KTi₂CP (P4mm), (110)-plane biaxial strain: -2.25%, cell clamped out of plane by PBEsol (remark: doubtful) → electronic density of states near the Fermi level (within about 0.2 eV) 0.324 states/eV per atom